Within CAM-B3LYP, BeCdSnSiP4 (I-4, tetragonal) (remark: doubtful: it includes the strain energy of another functional's geometry) is found to have a BeCdSn2P4–BeCdSi2P4 mixing energy (I-4 endmembers as reference) of 32.78 meV per atom.